Calculated properties

r2SCAN+rVV10 run on bare W(110) slab, reaction MoO2Br2 → MoO2Br* + Br* at a full inhibitor layer of (dimethylamino)trimethylsilane (bound by SiMe3(NMe2) → SiC5H14N* + ½ H2; 2.0 per nm²), less one molecule per cell,, 1.48 nm² cell finished: r‡(Mo–Br) for the reacting atoms = 3.86 Å, r‡(Mo–W) for the reacting atoms = 3.07 Å, r‡(Br–W) for the reacting atoms = 2.59 Å